DFT results

W3MoSe2Te6 in P-6m2
functional: vdW-DF3-opt2
calculated widest gap near the Fermi level: 0.348 eV
calculated gap between filled and empty levels: 0.348 eV